Simulation summary

Crystal, Symmetry, Case, Theory, Remark, Result
4Ha-NbSe2, -, "tin dopant on a niobium site (site 1 of 3), 1-in-16 replacement", r2SCAN+SOC, "doubtful: the cells may differ in a second way, such as a distortion that only some of them made, so their differences needn't come from the stated change", DOS within ~0.4 eV of EF 0.627 states/eV per atom
1T-ZrTe2, -, "gold dopant on a zirconium site, 1-in-9 replacement", HSE06, -, DOS within ~0.4 eV of EF 0.208 states/eV per atom
Cu8Ge, I4/mmm, -, r²SCAN, -, DOS within ~0.4 eV of EF 0.305 states/eV per atom
LaRh3Ga2, P6/mmm, "mercury dopant on a gallium site, Hg doping level: 8.33%", r²SCAN, -, DOS within ~0.4 eV of EF 0.493 states/eV per atom
Ir7Cu, Fm-3m, -, r2SCAN+SOC, -, DOS within ~0.4 eV of EF 1.117 states/eV per atom
TiNbWAl5, P4/mmm, "iron dopant on a tungsten site, 1-in-4 replacement", PBEsol, -, DOS within ~0.4 eV of EF 0.531 states/eV per atom; spin polarization near EF -6.86 %; total magnetization of the cell 3.542 μB; max. atomic spin moment ms 2.616 μB
TiPtS3Te, P3m1, "arsenic dopant on a sulfur site (site 3 of 3), As doping level: 16.7%", vdW-DF3-opt2, -, DOS within ~0.4 eV of EF 0.502 states/eV per atom
Zr4CuP, P4/mcc, "neutral copper vacancy, 24-site supercell", optB88-vdW, -, DOS within ~0.4 eV of EF 0.936 states/eV per atom